| Formula | Symmetry | Functional | Result |
|---|---|---|---|
| Na4CoRh3O8 | R-3m | r2SCAN with spin–orbit coupling | valence spin splitting 0.00 meV; valence spin splitting coefficient α 0.00 eV Å; conduction spin splitting 0.00 meV; conduction spin splitting coefficient α 0.00 eV Å |
| Mg2OS | Pmmn | r2SCAN with spin–orbit coupling | valence spin splitting 0.00 meV; valence spin splitting coefficient α 0.00 eV Å; conduction spin splitting 0.00 meV; conduction spin splitting coefficient α 0.00 eV Å |
| aluminum selenide (Al2Se3) | Cc | r2SCAN with spin–orbit coupling | valence spin splitting 14 meV; valence spin splitting coefficient α 0.18 eV Å; conduction spin splitting 0.00 meV |
| Cs2Cd2Po2S | C2/m | r2SCAN with spin–orbit coupling | valence spin splitting 0.00 meV; valence spin splitting coefficient α 0.00 eV Å; conduction spin splitting 0.00 meV; conduction spin splitting coefficient α 0.00 eV Å |
| C16H18N2O | P-1 | r2SCAN with spin–orbit coupling | valence spin splitting 0.00 meV; valence spin splitting coefficient α 0.00 eV Å; conduction spin splitting 0.00 meV; conduction spin splitting coefficient α 0.00 eV Å |
| Cs2CaCuBr5 | Cmc2_1 | r2SCAN with spin–orbit coupling | valence spin splitting 0.00 meV; valence spin splitting coefficient α 0.09 eV Å; conduction spin splitting 0.00 meV |
| K2TlInI4 | P2/m | r2SCAN with spin–orbit coupling | valence spin splitting 0.00 meV; valence spin splitting coefficient α 0.00 eV Å; conduction spin splitting 0.00 meV; conduction spin splitting coefficient α 0.00 eV Å |
| Cd2ScTaO6 | P21/c | r2SCAN with spin–orbit coupling | valence spin splitting 0.00 meV; valence spin splitting coefficient α 0.00 eV Å; conduction spin splitting 0.00 meV; conduction spin splitting coefficient α 0.00 eV Å |
| K4Nb2OS10 | Pca2_1 | r2SCAN with spin–orbit coupling | valence spin splitting 0.00 meV; valence spin splitting coefficient α 0.07 eV Å; conduction spin splitting 0.00 meV |
| AlC4N2H4Br3 | C2/c | r2SCAN with spin–orbit coupling | valence spin splitting 0.00 meV; valence spin splitting coefficient α 0.00 eV Å; conduction spin splitting 0.00 meV; conduction spin splitting coefficient α 0.00 eV Å |
| C12H9ClN2O2Ru | P-1 | r2SCAN with spin–orbit coupling | valence spin splitting 0.00 meV; valence spin splitting coefficient α 0.00 eV Å; conduction spin splitting 0.00 meV; conduction spin splitting coefficient α 0.00 eV Å |
| Ba6Nb2O11 | P1 | r2SCAN with spin–orbit coupling | valence spin splitting 0.00 meV; conduction spin splitting 1 meV |